Simulation summary

a single Rh adatom on one layer of pseudomorphic Rh on Ir(111)
functional: r²SCAN+rVV10
remark: functionals disagree on its spin; the added element's arrangement is assumed
energy in the hcp hollow less that in the fcc hollow: -0.050 eV